CdZrO3 [Pnma] (at 20 GPa) was studied in DD-RSH-CAM, where its calculated minimum vertical band gap equals 5.656 eV.

orthorhombic GaLaPdSi [Cmcm] was studied in HSE06, where its calculated E_gap equals 0.0 eV.

Within r2SCAN, Li7Au2 [P-31m] is found to have a DOS near EF (about ±0.2 eV) of 0.312 states/eV per atom.

trigonal Ga₂NSb [P3m1] (at 15 GPa) was studied in TPSS, where its average volume per atom equals 16 A^3/atom.